DFT results

Task: estimate the RPBE ΔSCF on r2SCAN+rVV10 geometries result for an F atom (in C4F2; bonded to C; one of 2 alike) of reacted hexafluorobutadiene (split into C4F2 (on N and Ta) and 4 × F (on Ta)) on clean cubic TaN(100) in a distorted geometry (coverage 0.65 per nm²) (remark: not checked against measurements; the thin slab distorts; the surface is metastable, as it has a lower form; the slab is probably too thin, so it may be 0.4 eV off; other products may be lower).
Answer: ΔE_B(F 1s) vs. C4F6(g) (F bound to C, 1.35 Å from its heavy neighbor) after adding the work function Φ of the adsorbate-free surface -3.89 eV

Q: What does r2SCAN+rVV10 give for Sr-substituted polar orthorhombic Hf0.5Zr0.5O2 with Sr on 3.12% of cation sites and 1.56% of the O sites vacant to compensate it ((111) film at +2% biaxial strain, one quasi-random Zr16Hf15SrO63 cell)?
A: The mean Born dynamical charge of Sr is 2.62 e, the mean Born dynamical charge of Hf is 5.23 e, the mean Born dynamical charge of Zr is 5.29 e and the mean Born dynamical charge of O is -2.63 e.